Calculated properties

| formula | system | functional | remark | change in the cell's dipole moment on adsorption (positive if its positive end points outward) [e Å] | adsorption-energy ZPE correction [eV] | entropy change on adsorption (harmonic approximation, 250 °C, 1 bar) [J/(mol K)] |
|---|---|---|---|---|---|---|
| amorphous SiO2 with an OH density of 4.1 per nm², holding the product of O-H* + MoO2Br2 → O-MoO2Br* + HBr | H2 adsorbed, 1.45 nm² surface unit cell | r2SCAN+rVV10 | one patch of a glass that a learned potential made; the slab has a lower form | -0.07 | 0.06 | -77 |